Simulation summary

| Compound | System | Functional | Largest H-Si-O angle (at the central atom) [degrees] |
|---|---|---|---|
| gaseous (SiH3)2O⁺ | doublet, cation of: disiloxane | ωB97X-D3(BJ) | 114 |